First-principles data

barium gallium germanide Ba4GaGe7 in P-6m2, hexagonal; PBEsol (remark: doubtful: the cell and its end members may not have kept one structure); energy of mixing from BaGa2 and BaGe2 in the P6/mmm structure -12.19 meV/atom